Calculated properties

Compound & Space group & Method & Result \\
\hline
Tl5Ca3Cl12 & P-62m, #189 & r2SCAN+rVV10 & Fermi-level DOS projected onto Tl 6s orbitals (per eV per Tl atom) 0.43; Fermi-level DOS projected onto Tl 6p orbitals (per eV per Tl atom) 0.018; Fermi-level DOS projected onto Ca 3d orbitals (per eV per Ca atom) 0.028; Fermi-level DOS projected onto Cl 3p orbitals (per eV per Cl atom) 0.24 \\
Nb5Mo4Au & P4/mmm, #123 & r²SCAN & Fermi-level DOS projected onto Nb 4d orbitals (per eV per Nb atom) 0.91; Fermi-level DOS projected onto Mo 4d orbitals (per eV per Mo atom) 0.63; Fermi-level DOS projected onto Au 5d orbitals (per eV per Au atom) 0.35 \\